According to r²SCAN, the Fe_Si defect in Sn₆SiO₈ (F4̄3m) (1 of 4 replaced) has a substitution energy of 4.61 eV.